1. CdGaAsS [R3m]: r²SCAN electron DOS effective mass 0.080 m₀, effective density of states for electrons at T = 300 K 5.6e+17 per cm³, energy separation to the next conduction band 1.09 eV, effective hole mass 0.43 m₀, hole DOS mass mdh 1.0 m₀, Nv at 300 K 2.6e+19 per cm³
2. SrNbAsO6 [P312]: r²SCAN average electron effective mass 0.79 m₀
3. CoInZrS3 [Cmcm]: r²SCAN electron m* (∥ a) 0.35 m₀, electron effective mass along [001] 3.3 m₀, b-axis electron effective mass 3.7 m₀
4. La2RhCu2 [C2/m]: r²SCAN atomic volume 22.7 Å³/atom
5. YCuSnTe3 [Pnma]: r2SCAN+rVV10 average electron effective mass 0.49 m₀
6. NiVTe2 [Pmna]: r2SCAN+SOC magnetic anisotropy constant K 1.27 MJ/m³, magneto-crystalline anisotropy energy E_MCA 0.69 meV per magnetic atom
7. Ba2AgAl3Ge4 [P-4m2]: r²SCAN Ge 4s orbital occupancy per atom 1.4, Ge 4s-band center vs. EF (occupied states) -8.65 eV, Ge 4p orbital occupancy per atom 3.3, Ge 4p-band center vs. EF (occupied states) -3.00 eV
8. Hg3CdH4 [Immm]: r2SCAN+rVV10 average net Bader charge per Hg atom -0.10 e, average net Bader charge per Cd atom 0.33 e, average net Bader charge per H atom -0.01 e
9. BaIr4B4 [P42/n]: r²SCAN single-crystal elastic constant C11 311 GPa, single-crystal elastic constant C12 128 GPa, single-crystal elastic constant C13 188 GPa, single-crystal elastic constant C33 377 GPa, single-crystal elastic constant C44 94.4 GPa, single-crystal elastic constant C66 99.7 GPa
10. La2InN3 [C2/c]: r²SCAN average electron effective mass 0.90 m₀
11. Ru2RhPt6 [C2/m]: r²SCAN reflectivity for light of wavelength 450 nm 74 %, reflectivity for light of wavelength 550 nm 77 %, reflectivity for light of wavelength 633 nm 80 %, reflectivity for light of wavelength 650 nm 80 %
12. VW2Al8 [C2/m]: r²SCAN resistivity–mean free path product along the worst axis 41.7 ×10⁻¹⁶ Ω m², degree of transport spin polarisation -70 %
13. AgIn4AlSe8 [P-42m]: r2SCAN+rVV10 energy separation between the two highest valence bands 0.00 eV
14. C19H15FeNO3 [P-1]: r2SCAN+rVV10 E_form -0.03 eV/atom
15. VWMo14 [Cmmm]: r²SCAN ε2^inter(3 eV) 24, ε2^inter(5 eV) 20
16. KTlF4 [P31]: r2SCAN shifted to the HSE06 gap zero-frequency electronic refractive index 1.57, high-frequency dielectric constant 2.47, n at 589 nm 1.59, long-wavelength birefringence 0.026, optical anisotropy Δn (589 nm) 0.028, reciprocal dispersive power 36
17. Li3AgPu2S6 [C2/m]: HSE06 calculated band gap 1.04 eV
18. Ti5NbMn4 [P4/mmm]: r²SCAN total magnetic moment per atom 0.00 μB/atom
19. Pd4Ag7Au [P-1]: r²SCAN D(EF) with spin-orbit interaction 0.31 per eV per atom
20. RhCuZnGa [Pmmm]: r²SCAN average net Bader charge per Rh atom -0.67 e, average net Bader charge per Cu atom -0.07 e, average net Bader charge per Zn atom 0.34 e, average net Bader charge per Ga atom 0.39 e
21. Zr4Nb2C3As3 [C2/c]: r²SCAN As 4p orbital occupancy per atom 3.7, As 4p-band center vs. EF (occupied states) -3.06 eV
22. Cu3SeI [P1]: r2SCAN+rVV10 hole DOS mass mdh 1.2 m₀, Nv at 300 K 3.2e+19 per cm³, energy separation between the two highest valence bands 0.46 eV
23. RbMgCrCl6 [P312]: HSE06 calculated band gap 4.17 eV
24. copper selenite [P21/m]: r2SCAN+U+rVV10 mean Cu Bader volume 11.3 Å³, mean Se Bader volume 14.7 Å³, mean O Bader volume 14.0 Å³